Simulation summary

r²SCAN run on CoPtNi2 [P4/mmm] finished: lowest optical phonon at the zone centre (negative if imaginary) = 151.5 cm⁻¹